Compound, Space group, Theory, Enthalpy of formation [eV atom⁻¹]
CrCu₄ intermetallic, I4/m, DFT (PBEsol), 0.2
NaBaHfNbO₆, F4̄3m, SevenNet-l3i5+D3(BJ) (machine-learned potential), -2.9
MnRh₂Cu₆ intermetallic, C2/m, SevenNet-0 (machine-learned potential), 0.0
Hf₅Ti₃W₆ intermetallic, Pm, DFT (PBEsol), 0.1